Simulation summary

Slip by [001] on (110) in NiAl (Pm-3m) (under 2% compressive biaxial strain in the plane) was studied in r²SCAN, where its slip vector magnitude equals 2.807 Å.
Within r²SCAN, slip by 1/6[11-2] on (111) in BAs (F-43m, No. 216) (glide-set plane) is found to have a slip vector magnitude of 1.953 Å.
Slip by 1/2[1-10] on (111) in Pt (Fm-3m) was studied in r²SCAN, where its slip vector magnitude equals 2.787 Å.
Within r²SCAN, slip by 1/3[-12-10] on (10-11) in Ru (P6_3/mmc, No. 194) is found to have a slip vector magnitude of 2.704 Å.
Within r²SCAN, slip by 1/6[11-2] on (111) in AlSb (F-43m, No. 216) (glide-set plane, p-type with a carrier density of 10×10²⁰ cm^-3) is found to have a slip vector magnitude of 2.522 Å.
Slip by 1/6[-1-12] on (111) in ScN (Fm-3m) was studied in r²SCAN, where its slip vector magnitude equals 1.836 Å.
Within r²SCAN, slip by [001] on (110) in RhAl (Pm-3m) is found to have a slip vector magnitude of 2.979 Å.
Within r²SCAN, slip by 1/6[11-2] on (111) in GaSb (F-43m) (in the glide set, under 3% compressive strain along the plane's normal, counting the work against that constant stress) is found to have a slip vector magnitude of 2.504 Å.
Within r²SCAN, slip by 1/2[1-10] on (110) in MgO (Fm-3m, No. 225) (3% compressive strain normal to the plane, including the work done against the constant normal stress) is found to have a slip vector magnitude of 2.973 Å.
Slip by 1/6[11-2] on (111) in BeTe (F-43m) (in the glide set) was studied in r²SCAN, where its slip vector magnitude equals 2.310 Å.
Slip by 1/2[110] on (001) in CoSi2 (Fm-3m, No. 225) (interlayer distance across the slip plane: 1.33 Å) was studied in r²SCAN, where its slip vector magnitude equals 3.759 Å.
Slip by 1/2[1-10] on (110) in BP (F-43m, No. 216) was studied in r²SCAN, where its slip vector magnitude equals 3.208 Å.
Within r²SCAN, slip by 1/3[1-100] on (0001) in Os (P63/mmc) (under 3% compressive strain along the plane's normal, counting the work against that constant stress) is found to have a slip vector magnitude of 1.581 Å.
Slip by 1/2[1-10] on (111) in ZnTe (F-43m, No. 216) (shuffle set, n = 10×10²⁰ cm⁻³) was studied in r²SCAN, where its slip vector magnitude equals 4.324 Å.
Slip by 1/3[-12-10] on (10-10) in Hf (P63/mmc) (under 2% tensile biaxial strain in the plane) was studied in r²SCAN, where its slip vector magnitude equals 3.262 Å.
Within r²SCAN, slip by 1/2[1-10] on (111) in BN (F-43m, No. 216) (shuffle set, 3% compressive strain normal to the slip plane, including work against the constant normal stress) is found to have a slip vector magnitude of 2.552 Å.
Within r²SCAN, slip by 1/2[1-10] on (111) in SiC (F-43m, No. 216) (shuffle set, p = 10×10²⁰ cm⁻³) is found to have a slip vector magnitude of 3.080 Å.
Slip by 1/6[-1-12] on (111) in HfC (Fm-3m, No. 225) was studied in r²SCAN, where its slip vector magnitude equals 1.895 Å.
Within r²SCAN, slip by [0001] on (10-10) in GaAs (P6_3mc, No. 186) (interlayer distance across the slip plane: 2.31 Å) is found to have a slip vector magnitude of 6.589 Å.
Slip by 1/2[1-10] on (110) in TiN (Fm-3m, No. 225) was studied in r²SCAN, where its slip vector magnitude equals 2.993 Å.
Slip by 1/3[-12-10] on (10-10) in Zr (P63/mmc) (under 2% compressive biaxial strain in the plane) was studied in r²SCAN, where its slip vector magnitude equals 3.180 Å.
Slip by 1/6[11-2] on (111) in InSb (F-43m, No. 216) (glide set, 2% biaxial compressive strain in the slip plane) was studied in r²SCAN, where its slip vector magnitude equals 2.623 Å.
Slip by 1/2[1-10] on (111) in AlAs (F-43m) (in the shuffle set) was studied in r²SCAN, where its slip vector magnitude equals 4.016 Å.
Slip by [010] on (001) in Ni2Si (Pnma, No. 62) (glide-plane interlayer distance 0.61 Å, b the shortest and c the longest cell axis) was studied in r²SCAN, where its slip vector magnitude equals 3.698 Å.
Within r²SCAN, slip by [010] on (001) in TiGe2 (Fddd, No. 70) (glide-plane interlayer distance 2.19 Å, b the shortest and c the longest cell axis) is found to have a slip vector magnitude of 5.033 Å.
Within r²SCAN, slip by 1/3[2-1-10] on (0001) in ZnO (P6_3mc, No. 186) (shuffle set) is found to have a slip vector magnitude of 3.236 Å.
Within r²SCAN, slip by 1/2[110] on (001) in Ir (Fm-3m, No. 225) is found to have a slip vector magnitude of 2.719 Å.
Within r²SCAN, slip by 1/6[11-2] on (111) in Rh (Fm-3m, No. 225) is found to have a slip vector magnitude of 1.552 Å.
Slip by 1/3[-1-123] on (11-22) in Mg (P6_3/mmc, No. 194) was studied in r²SCAN, where its slip vector magnitude equals 6.059 Å.
Slip by 1/2[1-10] on (111) in AuCu3 (Pm-3m, No. 221) (interplanar spacing at the slip plane 2.22 Å, 3% tensile strain normal to the slip plane, work against the constant normal stress included) was studied in r²SCAN, where its slip vector magnitude equals 2.640 Å.
Slip by 1/3[-1-123] on (11-22) in GaN (P6_3mc, No. 186) (interlayer distance across the slip plane: 1.02 Å) was studied in r²SCAN, where its slip vector magnitude equals 6.084 Å.
Within r²SCAN, slip by 1/2[01-1] on (011) in TiSi2 (Fddd, No. 70) (glide-plane interlayer distance 2.08 Å, b the shortest and c the longest cell axis) is found to have a slip vector magnitude of 4.885 Å.